Calculated properties

## gaseous V(OiPr), name: isopropoxovanadium
G0W0@ωB97X-D3(BJ)//ωB97X-D3(BJ) results
remark: not checked against measurements
electron binding energy of occupied level 1, numbered downward from the highest with degenerate levels taken together: 6.7 eV
electron binding energy of occupied level 2, numbered downward from the highest with degenerate levels taken together: 7.7 eV
electron binding energy of occupied level 3, numbered downward from the highest with degenerate levels taken together: 7.9 eV
electron binding energy of occupied level 4, numbered downward from the highest with degenerate levels taken together: 9.9 eV
electron binding energy of occupied level 5, numbered downward from the highest with degenerate levels taken together: 10.2 eV
electron binding energy of occupied level 6, numbered downward from the highest with degenerate levels taken together: 12.7 eV

## gaseous phenol
G0W0@ωB97X-D3(BJ)//ωB97X-D3(BJ) results
electron binding energy of occupied level 1, numbered downward from the highest with degenerate levels taken together: 8.6 eV
electron binding energy of occupied level 2, numbered downward from the highest with degenerate levels taken together: 9.4 eV
electron binding energy of occupied level 3, numbered downward from the highest with degenerate levels taken together: 12.2 eV
electron binding energy of occupied level 4, numbered downward from the highest with degenerate levels taken together: 12.9 eV
electron binding energy of occupied level 5, numbered downward from the highest with degenerate levels taken together: 13.9 eV
electron binding energy of occupied level 6, numbered downward from the highest with degenerate levels taken together: 14.2 eV